C15 CaPd2 in Fd-3m / PBE / DOS within ~0.2 eV of E$_{F}$: 0.573 states/eV per atom
orthorhombic Sc$_{2}$GaN$_{3}$ in Immm, pressure: 10 GPa / PBE / distance from gallium to the furthest atom in its first coordination sphere: 2.219 Å / dilatation ΔV/V: -4.520 %
tetragonal niobium monophosphide in I4$_{1}$md, +0.5% (001) biaxial strain / MACE-MPA-0 (machine-learned potential) / total energy per atom referenced to zero strain: 0.953 meV atom⁻¹ / mean in-plane normal stress in the tension-positive convention: 1.948 GPa
Li2BiNbO6 in R3, -1% biaxial strain in the (10-10) plane / PBE / lattice parameter c: 14.03 Å / mass density: 6.077 g/cm³ / average nearest-neighbor distance: 1.974 Å / shortest Li nearest-neighbour distance: 1.965 Å / distance from lithium to the furthest atom in its first coordination sphere: 2.274 Å / ε$_{⊥}$ (normal to the (10$\bar{1}$0) plane): 0.646 %
trigonal Mg$_{2}$Zn$_{2}$S$_{3}$Se in P3m1, +1.6% (10$\bar{1}$0) biaxial strain / r2SCAN / hole conductivity effective mass (directional harmonic mean): 0.622 m0
rhombohedral SnGe$_{4}$STe$_{4}$ in R3m / r2SCAN+rVV10 (remark: doubtful) / hole conductivity effective mass (directional harmonic mean): 0.101 m0
layered perovskite Sr2MoO4 in I4/mmm, +2.4% uniaxial strain along [110] / PET-MAD-S 1.6 (machine-learned potential) / total energy per atom referenced to zero strain: 3.378 meV atom⁻¹ / stress along the uniaxial loading direction (positive for tension): 3.104 GPa
trigonal Ta$_{5}$VC$_{6}$ in P$\bar{3}$m1 / PBEsol / DOS within ~0.4 eV of E$_{F}$: 0.366 states/eV per atom
nickel monotelluride, atomically thin sheet / RPBE / vacuum work function: 4.40 eV
hexagonal VMoS$_{4}$ in P$\bar{6}$m2 / PBE+D3(BJ) / DOS within ~0.2 eV of E$_{F}$: 0.295 states/eV per atom / spin polarisation near the Fermi level: -38.45 % / largest single-site spin moment (m$_{max}$): 0.693 μB
MoSeTe in R3m / r2SCAN (remark: doubtful: it includes the strain energy of another functional's geometry) / enthalpy of formation: -0.47 eV atom⁻¹
orthorhombic Ti$_{2}$NbTaSi$_{4}$ in Pmmm / PET-OMat-S (machine-learned potential) / lowest zone-center optical phonon frequency (negative if imaginary): -30.65 cm⁻¹
orthorhombic Ti$_{2}$VWSi$_{8}$ in C222 / rev-vdW-DF2 / calculated band gap: 0.00 eV
rhombohedral Cs$_{6}$OBr$_{4}$ in R$\bar{3}$c, -1.5% (10$\bar{1}$0) biaxial strain / PBEsol / lattice parameter c: 16.96 Å / mass density: 4.187 g/cm³ / average nearest-neighbor distance: 3.109 Å / shortest Cs nearest-neighbour distance: 2.833 Å / distance from cesium to the furthest atom in its first coordination sphere: 2.855 Å / ε$_{⊥}$ (normal to the (10$\bar{1}$0) plane): 1.216 %
monoclinic Hf$_{2}$VPtSi$_{4}$ in Pm, uniaxial strain ∥ [100]: -1% / r2SCAN / lattice parameter a: 5.030 Å / unit-cell edge length b: 3.622 Å / lattice parameter c: 6.993 Å / mass density: 9.332 g/cm³ / average nearest-neighbor distance: 2.475 Å / shortest V nearest-neighbour distance: 2.523 Å
monoclinic GeSiN$_{2}$O in P2$_{1}$, -0.75% (100) biaxial strain / HSE06@PBE / calculated E$_{g}$ (direct): 5.271 eV